First-principles data

optB88-vdW gives cubic HfPdNiGa [#216] an electronic DOS in a window of about ±0.2 eV centered on the Fermi energy of 0.651 states/eV per atom and a mean Fermi velocity ⟨v_F⟩ of 4.024 10⁵ m/s.
PBEsol gives W5TiNi2 [P-4m2] an electronic DOS in a window of about ±0.2 eV centered on the Fermi energy of 1.184 states/eV per atom.
r²SCAN+SOC predicts that orthorhombic Nb₂TaVGe₂ [#71] has an electronic DOS in a window of about ±0.2 eV centered on the Fermi energy of 0.573 states/eV per atom.
LDA predicts that tetragonal BaY₂O₂ [#139] has an electronic DOS in a window of about ±0.2 eV centered on the Fermi energy of 0.672 states/eV per atom.
vdW-DF3-opt2 predicts that trigonal TiPt₂S₂Se₄ [#164] (-1% (0001) biaxial strain) has an electronic DOS in a window of about ±0.2 eV centered on the Fermi energy of 0.282 states/eV per atom.
HSE06 gives monoclinic Mn₃FeB₃C [#6] (+2.4% (001) biaxial strain) (remark: doubtful: it relaxed to a cell whose proportions differ from the given one's by over 8%) an electronic DOS in a window of about ±0.2 eV centered on the Fermi energy of 0.226 states/eV per atom, a spin polarisation of the electronic states near the Fermi level of -17.20 %, a largest on-site spin moment of 3.508 μB, a strain energy E_s of 12.28 meV atom⁻¹ and a direction-averaged in-plane stress σ_ip (positive for tension) of 8.727 GPa.
LDA predicts that tetragonal CaLaSe₂ [#123] (under biaxial strain of +1.5% in the (001) plane, other dimensions fixed) has an electronic DOS in a window of about ±0.2 eV centered on the Fermi energy of 0.305 states/eV per atom, a mean Fermi velocity ⟨v_F⟩ of 8.069 10⁵ m/s, a strain energy E_s of 6.759 meV atom⁻¹ and a direction-averaged in-plane stress σ_ip (positive for tension) of 2.636 GPa.
In the lab, CoPd3 (phase not stated) shows an ordered moment of 2 μB (for Co, neutron diffraction). LDA+SOC gives orthorhombic CoPd₃ [#65] an electronic DOS in a window of about ±0.2 eV centered on the Fermi energy of 1.464 states/eV per atom, a largest on-site spin moment of 1.971 μB and a largest absolute orbital contribution to an atom's magnetic moment of 0.127 μB.